| Formula | Symmetry | Case | Method | Remark | Result |
|---|---|---|---|---|---|
| bare Ir(111) | - | surface Ir atom (bonded to 9 Ir, and to C of the adsorbate; 0.1 Å above the adsorbate-free surface's top heavy atom; one of 3 alike) beside intact adsorbed dicobalt hexacarbonyl tert-butylacetylene, coverage 0.63 per nm² | r2SCAN on r2SCAN+rVV10 geometries | partly dissociated, with a bond stretched by over 18%; at best metastable, as a reacted form is lower | ground-state Bader charge of Ir 0.00 e; final-state partial charge on Ir from Bader analysis, including the charge of the core hole -0.15 e |
| β-Ga2O3 | C2/m | Al on Ga's site next to Ca on Ga's site, charge 0, spin 1/2, on the Ga site with 6 O at a mean 2.00 Å and the Ga site with 6 O at a mean 2.00 Å, about C1 symmetry | r2SCAN on HSE06 geometries | - | summed spin population Σρ(Al) -0.01 electrons; summed spin population Σρ(Ca) 0.00 electrons; summed spin population Σρ(Ga) -0.01 electrons; summed spin population Σρ(O) 1.02 electrons |
| alpha-quartz SiO2 | - | Cu_i-Sn_Si pair, charge +2, spin 1/2, about C1 symmetry, nucleus: Cu with 4 O at 1.87 to 2.22 Å, part of the defect and with the most spin | PBEsol on HSE06 geometries | transition-metal guests' couplings missed their lab check; the orbital term is left out, and may be large | axial hyperfine parameter b of copper-63 (A∥ = a_iso + 2b) 210 MHz |
| cubic C | Fd-3m | Cd_C defect, net spin 3 μB at charge +1 and 2 μB at charge 0 | HSE06 hybrid DFT | such energies were too low in their lab check | vertical transition energy for radiative electron capture, initial charge state +1 3.57 eV; vertical absorption energy for exciting an electron from the defect at charge 0 to the conduction band 3.83 eV; vertical photoluminescence energy for hole capture at charge 0 1.47 eV; vertical optical ionization energy, hole to the valence band, initial charge state +1 1.73 eV |
| a 6-atom Pd cluster on bare NiAl(110) | - | lowest form found, unreacted with the surface | RPBE | the same calculation in r2SCAN+rVV10 missed its lab check; a larger cell may hold a lower, longer shape; this method wrongly makes the bulk metal magnetic | E_form per atom (vs. bulk metal) -0.19 eV |
| monoclinic HfO2 | - | Cu_i-S_O pair, charge 0, spin 1/2, on the O site with 3 Hf at a mean 2.08 Å, about C1 symmetry, nucleus: Hf with 7 O at 2.08 to 2.28 Å and 1 Cu at 2.65 Å, 2.65 Å from the atom with the most spin | DD-PBE0 on HSE06 geometries | hardly checked against measurements for such a metal; this charge is never the stable one; the orbital term is left out, and may be large; the isotropic part lacks core polarization | isotropic hyperfine coupling constant of ¹⁷⁷Hf 31.9 MHz; dipolar ¹⁷⁷Hf hyperfine coupling constant T (A∥ = a_iso + 2T) 8.74 MHz |
| reaction W(cyclo[CCHCHCHCHCH])* → W* + cyclo[CCHCHCHCHCH]* on Si-terminated tetragonal WSi2(112) precovered with 14.5 Si per nm² | - | 1.24 nm² cell | harmonic transition-state theory on rev-vdW-DF2 | this method missed its lab check on clean surfaces' barriers; the surface itself rearranges; the layer rearranges into a higher form than its reference, and a lower one may exist; the search may have missed a lower arrangement of the layer | log10 of the rate constant of the forward reaction in s⁻¹ at 200 °C 3.6; log10 of the rate constant of the forward reaction in s⁻¹ at 300 °C 5.4; log10 of the rate constant of the forward reaction in s⁻¹ at 400 °C 6.7 |
| Cp adsorbed on Ni-terminated δ-Ni2Si(100) (axes b < a < c) precovered with 15.3 Si per nm² | - | 1.05 nm² cell | RPBE//rev-vdW-DF2 | the same calculation in rev-vdW-DF2 missed its lab check on clean surfaces | formation energy relative to CH4(g) and H2(g) 6.79 eV; E_ads − E_ads(clean surface), positive if weaker 0.63 eV |
| reaction Rh(MeCp)(chd)* → Rh(cyclo[CH2CHCHCHCHCH])(MeCp)* + H* on Rh(111) precovered with 1.3 (MeCp) per nm² | - | 1.57 nm² cell, chd: 1,3-cyclohexadiene | harmonic transition-state theory on optB88-vdW//rev-vdW-DF2 | the same calculation in rev-vdW-DF2 missed its lab check on clean surfaces' barriers; may be too fast, as any rise to the separated fragments isn't counted | log10 of the rate constant of the forward reaction in s⁻¹ at 200 °C 6.6; log10 of the rate constant of the forward reaction in s⁻¹ at 300 °C 7.7; log10 of the rate constant of the forward reaction in s⁻¹ at 400 °C 8.4 |
| an O vacancy with added 2 H near the interface of amorphous Al2O3 on amorphous SiO2 | - | 1.2 Å into the amorphous Al2O3 from interface 1 | r2SCAN meta-GGA | one site in one model; the defect moves or rebonds away from this site; a nearby site is lower; a lower state of another sort isn't counted; not checked against measurements | Eb relative to 2 free H atoms (positive if bound), EF at the CBM of a-Al2O3 5.58 eV |
| a 4-atom Ta cluster on bare RuAl(110) | - | unreacted with the surface | RPBE | the same calculation in r2SCAN+rVV10 missed its lab check | ΔE(upright or heaped − flat-lying) 1.64 eV |
| reaction CO2* → CO* + O* on Ru/Si-terminated CsCl-type RuSi(110) precovered with 12.3 O per nm² | - | 0.97 nm² cell | rev-vdW-DF2 | the layer has a lower arrangement that the search missed; the surface itself rearranges; the layer rearranges into a lower form than its reference; the search may have missed a lower arrangement of the layer; may include a further rebuilding of the surface | d(O–C) at the transition state for the bond being cleaved 2.04 Å; transition-state imaginary-mode wavenumber with immobile slab atoms, sign dropped 223 cm⁻¹; transition-state net Bader charge of the adsorbate -1.24 e; ΔZPE‡ (forward) -0.06 eV |
| rearranged fluorinated (0001) surface of hexagonal La2O3, with F, after uptake of 0.8 HF per nm² | - | 1.20 nm² cell | r2SCAN+rVV10 | a rebuilt layer, which a real surface needn't reach | highest occupied energy level in the top half of the slab with respect to vacuum -6.06 eV; LUMO energy of the top half of the slab with respect to the vacuum level -0.87 eV |
| Ge-doped GaSb (F-43m, 2.7×10²⁰ cm⁻³, 1.56% of Sb sites substituted) | - | periodic array of neutral dopants, at the undoped r2SCAN+rVV10 lattice, no spin-orbit coupling | TASK on r2SCAN geometries | not checked against measurements | root-mean-square matrix element for hole scattering by dopants, multiplied by the cell volume, at wavevector transfer 0.45 Å⁻¹ and 0.22 eV from the band edge 36 eV Å³ |
| H-terminated InN(000-1) | - | reaction GaCl3(g) + H* → GaCl2* + HCl(g) (exchange with a surface group; the molecule's Cl atom bonds to the surface group's H atom, and the rest of the molecule stays on the surface) at a surface N atom, H on three top atoms in four, 1.30 nm² cell | r2SCAN+rVV10 | not checked against measurements; the saddle may be that of another motion | energy barrier measured from the adsorbed state 2.99 eV; saddle-point energy relative to the separated reactants -0.54 eV; reverse activation energy from an intermediate 0.31 eV; overall activation energy, largest rise from any state to a later one, with desorption included 3.26 eV |
| a-InGaZnO4 model prepared by cooling at 3 K/ps | - | O atom (bonded to 2 In and 2 Zn; 2.77 Å from the defect) at interstitial H (charge -1; as H on metal; nearest metals Ga at 1.8 Å, In at 1.9 Å, Ga at 2.6 Å, In at 2.8 Å and Zn at 3.5 Å) | HSE06 on r2SCAN geometries | such values missed their lab check; a learned potential made the glass; usually not the lowest form at this charge; includes a lasting rearrangement of the glass; the sign means little, as η is near 1 | nuclear quadrupole coupling constant C_Q of ¹⁷O 3.48 MHz |
| protonolysis reaction ZrF4(g) + H2O2(g) → Zr(OOH)F3(g) + HF(g) | - | - | CCSD(T)//ωB97X-D3(BJ) | the same calculation in ωB97M-V missed its lab check on transition metals' reaction enthalpies | molar reaction enthalpy ΔrH at T = 298 K 18.6 kJ mol⁻¹ |
| zinc-blende-type GaN alloyed with Li and Zr at cation fractions of 8.33% and 16.7%, respectively | - | stress-free, one quasi-random Ga36Zr8Li4N48 cell | r2SCAN+rVV10 | not checked against measurements | relative energy (wurtzite phase = 0) 79.8 meV per formula unit |
| amorphous phase of In-Ga-Zn-O with 1:4:1 cation stoichiometry | - | Zn atom (bonded to 5 O at 1.89 to 2.22 Å), defect-free, quenched sample 5 | r2SCAN with semicore states | such values missed their lab check; a learned potential made the glass | C_Q(⁶⁷Zn) -20.8 MHz |
| cyclo[CCCHCHCH]* → cyclo[CCCCHCH]* + H* on Si/Ti-terminated Ti5Si3(0001) | - | - | harmonic transition-state theory on optB88-vdW//rev-vdW-DF2 | the same calculation in rev-vdW-DF2 missed its lab check on barriers; the program warned about an electronic state | log10 of the rate constant of the forward reaction in s⁻¹ at 200 °C -0.1; log10 of the rate constant of the forward reaction in s⁻¹ at 300 °C 2.2; log10 of the rate constant of the forward reaction in s⁻¹ at 400 °C 3.8; log10 kb (s⁻¹ per site, unit coverages) at 300 °C -6.6 |
| Ru segregant at the N-terminated Mo(110)/WC-type TaN(0001) coincidence interface | - | most stable site, one solute atom per 1.05 nm², matched at 15:14 surface cells, rotated by 0.4°, TaN strained by 1.4% and -0.7% | r2SCAN meta-GGA | an idealized interface, with no sites tried inside the TaN | solute-to-nearest-Mo distance for the Ru solute 2.67 Å; solute-to-nearest-N distance for the Ru solute 3.67 Å; net atomic charge of the Ru solute (Bader) -0.84 e; Hirshfeld spin moment of the Ru solute 0.00 μB; Voronoi volume VV of solute Ru 15.8 Å³ |
| tetragonal rutile SnO2 | - | Co_Sn defect, charge +1, spin 1, about C2v symmetry, nucleus: Sn with 6 O at 2.06 to 2.09 Å, 3.15 Å from the atom with the most spin, mean of 2 alike | HSE06 hybrid DFT | the ground state is unsure; the isotropic part lacks core polarization | smallest-magnitude ¹¹⁹Sn A-tensor principal component 18.2 MHz; intermediate-magnitude principal value of the ¹¹⁹Sn hyperfine tensor 19.3 MHz; largest-magnitude ¹¹⁹Sn A-tensor principal component 19.6 MHz |
| oxidative addition reaction PtCl2(CO)2 + GeH4 → PtH(GeH3)Cl2(CO)2 in the gas phase | - | - | ωB97M-V//ωB97X-D3(BJ) | this method missed its lab check on activation energies | enthalpy of activation at 298 K (singlet pathway, from separated reactants) 75.3 kJ mol⁻¹ |
| a-HfO2 on a-SiO2 | - | O atom (bonded to 3 Hf at 2.04 to 2.11 Å; 3.1 Å from the defect's centre; 2.1 Å into the amorphous HfO2 from the interface) at interstitial H (charge -1; 5.2 Å into the amorphous HfO2 from the interface) in a stack | r2SCAN ΔSCF on HSE06 geometries | atoms' shifts narrowly missed their lab check; one small model of the interface; includes a wider rearrangement of the stack | ΔEB(O 1s) referenced to the average line position inside the a-HfO2 layer without the defect -0.26 eV |